1. Co/Si-terminated CoSi(100) with one Co atom 3.0 Å below the surface replaced by Mg: rev-vdW-DF2 height h of Mg above the top atoms of the bare surface -2.85 Å, off-site displacement of Mg 0.22 Å, nearest Mg–Si separation 2.49 Å, nearest Mg–Co separation 2.53 Å, net charge on magnesium (Bader partitioning) 1.51 e, max. host atom displacement 0.40 Å
2. Mg-substituted Ir(100) (one host atom replaced in the top layer): rev-vdW-DF2 (remark: the real surface reconstructs, unlike this one) height h of Mg above the top atoms of the bare surface 0.43 Å, off-site displacement of Mg 0.43 Å, nearest Mg–Ir separation 2.83 Å, net charge on magnesium (Bader partitioning) 1.45 e, max. host atom displacement 0.07 Å